{"formula": "Pb2Ti3O8", "sg": "C2/m", "xc": "r2SCAN+U", "formation enthalpy [eV/atom]": -2.71}
{"formula": "tulameenite (FePt2Cu)", "xc": "DFT-r2SCAN", "formation enthalpy [eV/atom]": -0.31}
{"formula": "K2LiNbO4", "sg": "P2_1/c", "xc": "DFT-HSE06", "formation enthalpy [eV/atom]": -2.32}
{"formula": "YBi17In6O36", "sg": "P1", "xc": "r2SCANh", "formation enthalpy [eV/atom]": -1.44}
{"formula": "Cu11Al9", "sg": "P2/m", "xc": "DFT-r2SCAN", "formation enthalpy [eV/atom]": -0.23}
{"formula": "MgBeSn2P4", "sg": "I-4", "xc": "DFT-r2SCAN", "formation enthalpy [eV/atom]": -0.33}
{"formula": "BaY2ZnO5", "sg": "Pnma", "xc": "DFT-r2SCAN", "formation enthalpy [eV/atom]": -3.16}
{"formula": "AsTeS2", "sg": "P1", "xc": "vdW-DF-cx", "formation enthalpy [eV/atom]": -0.01}
{"formula": "CaAu2O4", "sg": "I41/a", "xc": "DFT-HSE06", "formation enthalpy [eV/atom]": -1.02}
{"formula": "ZrNiBi", "sg": "F-43m", "xc": "r2SCAN+rVV10", "formation enthalpy [eV/atom]": -0.39}
{"formula": "Zr8F", "sg": "P-3m1", "case": "spin-restricted", "xc": "DFT-r2SCAN", "formation enthalpy [eV/atom]": -0.48}
{"formula": "barium squarate", "sg": "I4/mcm", "xc": "r2SCAN+rVV10", "formation enthalpy [eV/atom]": -1.29}
{"formula": "Y8As4S3", "sg": "C2/m", "xc": "DFT-r2SCAN", "formation enthalpy [eV/atom]": -1.89}
{"formula": "BaIn2Te4", "sg": "Cccm", "xc": "r2SCAN+rVV10", "formation enthalpy [eV/atom]": -0.96}
{"formula": "monoclinic terbium oxyhydroxide", "xc": "rev-vdW-DF2", "formation enthalpy [eV/atom]": -2.77}
{"formula": "Hg27OS26", "sg": "F-43m", "xc": "HSEsol", "formation enthalpy [eV/atom]": -0.25}
{"formula": "ScTi", "sg": "Pbcm", "xc": "r2SCAN+rVV10", "formation enthalpy [eV/atom]": 0.05}
{"formula": "BaAl2Sb2O7", "sg": "R32", "xc": "r2SCAN+rVV10", "formation enthalpy [eV/atom]": -2.58}
{"formula": "C5A3 (pentacalcium trialuminate)", "xc": "DFT-r2SCAN", "formation enthalpy [eV/atom]": -3.31}
{"formula": "Ca2BiGaO6", "sg": "P2_1/c", "xc": "DFT-r2SCAN", "formation enthalpy [eV/atom]": -2.21}
{"formula": "Ti3CuO", "sg": "Cmcm", "xc": "r2SCAN+rVV10", "formation enthalpy [eV/atom]": -1.28}
{"formula": "Hf2Al3C4", "sg": "P6_3/mmc", "xc": "DFT-r2SCAN", "formation enthalpy [eV/atom]": -0.63}
{"formula": "Rh2PtSn4", "sg": "C2/m", "xc": "DFT-r2SCAN", "formation enthalpy [eV/atom]": -0.45}
{"formula": "Y5CS4", "sg": "I4/m", "xc": "r2SCAN+rVV10", "formation enthalpy [eV/atom]": -2.03}
{"formula": "Hf15OsGe16", "sg": "Cm", "xc": "DFT-PBEsol", "formation enthalpy [eV/atom]": -0.62}
{"formula": "Mg6Zn7", "sg": "R-3m", "xc": "DFT-r2SCAN", "formation enthalpy [eV/atom]": -0.12}
{"formula": "LiCu3Si", "sg": "Cmcm", "xc": "DFT-r2SCAN", "formation enthalpy [eV/atom]": -0.15}
{"formula": "Bi3InTe6", "sg": "R3m", "xc": "r2SCAN+rVV10", "formation enthalpy [eV/atom]": -0.29}
{"formula": "Tm5IrSb2", "sg": "Pbam", "xc": "r2SCAN+rVV10", "formation enthalpy [eV/atom]": -1.04}
{"formula": "BaMg2Pt", "sg": "Cmcm", "xc": "DFT-r2SCAN", "formation enthalpy [eV/atom]": -0.62}
{"formula": "Sc8Se3S4", "sg": "C2/m", "xc": "DFT-r2SCAN", "formation enthalpy [eV/atom]": -1.83}
{"formula": "ZnIn2TeS3", "sg": "P2/m", "xc": "r2SCAN+rVV10", "formation enthalpy [eV/atom]": -0.71}